Computed values

At the transition-state theory on rev-vdW-DF2//r²SCAN+rVV10 level, H2 adsorbed on product state of Ru(chd)(CO)₃ → Ru(chd)(CO)₂* + CO on amorphous HfO₂ with 6.7 OH per nm² (1.19 nm² supercell) (remark: not checked against measurements; one patch of a glass that a learned potential made) shows a log10 of the rate constant of molecular desorption in s⁻¹ (350 °C) of 13.1 and a log10 of the rate constant of molecular desorption in s⁻¹ (450 °C) of 13.0.
At the transition-state theory on r²SCAN+rVV10 level, bis(ethylcyclopentadienyl)ruthenium adsorbed on a full inhibitor layer of octylphosphonic acid (bound by OctPO3H2 + OH* → PC8H18O3* + H2O; 4.1 per nm²) on amorphous SiO2 with 4.1 OH per nm² (1.45 nm² cell) (remark: not checked against measurements; one patch of a glass that a learned potential made; the slab has a lower form; with estimated vibrations) shows a log10 of the rate constant of molecular desorption in s⁻¹ (150 °C) of 12.1.
According to transition-state theory on ωB97M-V//r²SCAN+rVV10, Ge2H6 adsorbed on Si(110) slab with one H adsorbed on each Si atom of the top layer (1.25 nm² supercell) (remark: not checked against measurements) has a log10 of the rate constant of molecular desorption in s⁻¹ (150 °C) of 12.8.
According to transition-state theory on rev-vdW-DF2//r²SCAN+rVV10, tricarbonyl(trimethylenemethane)ruthenium adsorbed on a full inhibitor layer of aniline (bound by aniline → C6H6N* + ½ H2; 3.9 per nm²) on clean (100) surface of copper (1.01 nm² supercell) (remark: not checked against measurements; with estimated vibrations) has a log10 of the rate constant of molecular desorption in s⁻¹ (150 °C) of 12.8.
According to transition-state theory on optB88-vdW//r²SCAN+rVV10, HfCl4 adsorbed on a full inhibitor layer of CF3C2H4SH (bound by CF3C2H4SH → C3H4SF3* + ½ H2; 6.1 per nm²) on clean (110) surface of tungsten (1.48 nm² supercell) (remark: not checked against measurements; with estimated vibrations) has a log10 of the rate constant of molecular desorption in s⁻¹ (150 °C) of 12.6.
At the transition-state theory on optB88-vdW//r²SCAN+rVV10 level, Mo(CO)6 adsorbed on a full inhibitor layer of ethanethiol (bound by EtSH → C2H5S* + ½ H2; 5.0 per nm²) on clean TiN (100) facet (1.78 nm² supercell) (remark: not checked against measurements; its electronic state is in doubt; with estimated vibrations) shows a log10 of the rate constant of molecular desorption in s⁻¹ (150 °C) of 11.6 and a log10 of the rate constant of molecular desorption in s⁻¹ (250 °C) of 12.5.
According to transition-state theory on optB88-vdW//r²SCAN+rVV10, MoCl5 adsorbed on a full inhibitor layer of trimethoxy(propyl)silane (bound by Si(nPr)(OMe)3 + H* → SiC5H13O2* + CH4O; 2.0 per nm²) on model native oxide of W: a-WO₃, 4.1 OH nm⁻² (1.46 nm² supercell) (remark: not checked against measurements; one patch of a glass that a learned potential made; with estimated vibrations) has a log10 of the rate constant of molecular desorption in s⁻¹ (250 °C) of 11.0, a log10 of the rate constant of molecular desorption in s⁻¹ (400 °C) of 12.2 and a log10 of the rate constant of molecular desorption in s⁻¹ (550 °C) of 13.0.
At the transition-state theory on rev-vdW-DF2//r²SCAN+rVV10 level, tetrakis(dimethylamido)hafnium adsorbed on a full inhibitor layer of benzenethiol (bound by PhSH → C6H5S* + ½ H2; 1.9 per nm²) on clean (0001) surface of ruthenium (1.57 nm² supercell) (remark: not checked against measurements; with estimated vibrations) shows a log10 of the rate constant of molecular desorption in s⁻¹ (150 °C) of 11.8.
According to transition-state theory on ωB97M-V//r²SCAN+rVV10, tetrakis(dimethylamido)hafnium adsorbed on a full inhibitor layer of (3-aminopropyl)triethoxysilane (bound by APTES → SiC9H22NO3* + H*; 1.7 per nm²), less one molecule per cell, on amorphous Si₃N₄ with 4.3×10¹⁴ cm⁻² NH₂ and 4.3×10¹⁴ cm⁻² NH (1.16 nm² supercell) (remark: not checked against measurements; one patch of a glass that a learned potential made; the slab has a lower form; with estimated vibrations) has a log10 of the rate constant of molecular desorption in s⁻¹ (150 °C) of 10.2.